AuLaAs2 [Fmm2] by r²SCAN → net magnetic moment μ 0.00 μ_B/atom
AgIO3 (silver iodate) [R-3] by r²SCAN → net magnetic moment μ 0.00 μ_B/atom
AgLuSe2 [R-3m] by r2SCAN+rVV10 → net magnetic moment μ 0.00 μ_B/atom
Ni6Mn8Si3 [Pm-3m] by r²SCAN → net magnetic moment μ 0.00 μ_B/atom
AlTiCu2 [Fm-3m] by r²SCAN → net magnetic moment μ 0.00 μ_B/atom
PdU2Sb4 [P-4m2] by r2SCAN+rVV10 → net magnetic moment μ 0.00 μ_B/atom
LaRh2Si2 [I4/mmm] by r²SCAN → net magnetic moment μ 0.00 μ_B/atom
YNi2Si3 [I4/mmm] by r²SCAN → net magnetic moment μ 0.00 μ_B/atom
CdZrF6 (cadmium hexafluorozirconate) [Fm-3m] by r2SCAN+U → net magnetic moment μ 0.00 μ_B/atom
CrRb2GeCl6 [I4/mmm] by r2SCAN+U+rVV10 (remark: the magnetic order is undecided) → net magnetic moment μ 0.00 μ_B/atom
RhTiSi [P-62m] by r²SCAN → net magnetic moment μ 0.00 μ_B/atom
Mg3NaRbO4 [Cm] by r²SCAN → net magnetic moment μ 0.00 μ_B/atom
CaPb2OsO6 [P21/c] by r2SCAN+rVV10 → net magnetic moment μ 0.20 μ_B/atom
PmCuSi [I41md] by r²SCAN (remark: 4f moments left out) → net magnetic moment μ 0.04 μ_B/atom
CuSi4P3 [Amm2] by r²SCAN → net magnetic moment μ 0.00 μ_B/atom
AlCd2NaS4 [I-4] by HSEsol → net magnetic moment μ 0.00 μ_B/atom